Computed values

The reaction Zr-O-H* + SiMe3(NMe2) → Zr-O-SiMe3* + HNMe2 (next cycle's ligand exchange; following O-H* + ZrCl4 → O-ZrCl3* + HCl and then O-ZrCl3* + H2O → O-ZrCl2(OH)* + HCl and then O-ZrCl2(OH)* + H2O → O-ZrCl(OH)2* + HCl and then O-ZrCl(OH)2* + H2O → O-Zr(OH)3* + HCl; the grafted Zr is bonded to one O and one OH of the surface) on α-cristobalite SiO2(101) with a single-silanol surface concentration of 4.9 × 10¹⁴ cm⁻² (simulation box cross-sectional area: 1.63 nm2) was studied in RPBE//r2SCAN+rVV10 (remark: not checked against measurements), where its adsorption energy prior to reaction (negative values indicate binding) equals 0.27 eV, its energy of reaction ΔEr (reactants and products both separated) equals -0.83 eV, its reaction energy ΔE at the best site sampled, with reactants and products at infinite separation equals -0.65 eV, its energy of the adsorbed products relative to the separated reactants, prior to desorption equals -0.46 eV and its energy of desorption of the volatile reaction product equals -0.36 eV.